formula; space group; case; functional; remark; E_form [eV atom⁻¹]; lab value
HRhS2; Pmn21; -; r²SCAN+D3(BJ); -; -0.49; -
MgPb2S4Zn; Pmmm; -; SevenNet-0 (machine-learned potential); -; -0.57; -
MgHfNi4; F-43m; -; BEEF-vdW; -; -0.40; -
Al4CuRu; C2/m; -; DFT (r2SCAN); -; -0.41; -
Ni2S3; R-3; -; DFT (r2SCAN); -; -0.39; -
C4H7BrINS2; Cc; -; LAK; doubtful: it includes the strain energy of another functional's geometry; -0.21; -
Pd4V5W3; I4mm; I4mm ordering, 67% unlike pairs; DFT (PBEsol); -; -0.09; -
Pt2SnSi2; P63/mmc; -; DFT (r2SCAN); -; -0.58; -
O15Sb3Sr5Ta; P3m1; -; MACE-MPA-0 (machine-learned potential); -; -2.49; -
BaGa2HfO6; R-3; -; rSCAN; -; -2.82; -
Ca3SnGe5P6; Cm; -; DFT (LDA); doubtful: it includes the strain energy of another functional's geometry; -0.51; -
VCr5; Cmmm; -; DFT (PBEsol); -; -0.05; -
AuBaBi; P63/mmc; -; SCAN; -; -0.98; -
BiBrCaS2; C2/m; -; DFT (r2SCAN); -; -1.44; -
Pb2SrCaTe4; P2/m; -; PET-MAD-S 1.6 (machine-learned potential); -; -1.22; -
C4H12AuN2O6; C2/c; -; vdW-DF-C09; -; -0.65; -
Au4Sb4Sr; I4/m; -; SOGGA; doubtful: it includes the strain energy of another functional's geometry; -0.20; -
MoNi2Zn; P4/mmm; -; hybrid DFT (HSE06); doubtful: it includes the strain energy of another functional's geometry; -0.06; -
Ge2Hf2PTiZr3; Ama2; -; optPBE-vdW; doubtful: it includes the strain energy of another functional's geometry; -0.85; -
Cd3Si2Y2; C2/m; -; DFT (r2SCAN); -; -0.48; -
Cu2ZnSnSe4; I-42m; -; LAK; doubtful: it includes the strain energy of another functional's geometry; -0.50; Cu2ZnSnSe4 (I-4): formation enthalpy -391.91 kJ/mol, or -0.50773 eV/atom (298 K, calorimetry from elements)
H3Te2; P1; -; r²SCAN+D3(BJ); -; 0.19; -
TiW; P42/mmc; -; MACE-MPA-0 (machine-learned potential); -; -0.02; -
As2S2Sb4Se; P-1; P-1 configuration; PET-OMAD-S (machine-learned potential); -; -0.09; -